Task: estimate the r2SCAN result for tungsten atom replacing nickel at the Σ3 [1-10](111) symmetric tilt grain boundary in NiAl of CsCl type (Ni substitutional site, 2.6 Å off the boundary plane, 1 solute/0.57 nm²) (remark: not checked against measurements).
Answer: energy of the segregated solute minus that of the solute on a substitutional site in bulk NiAl -0.50 eV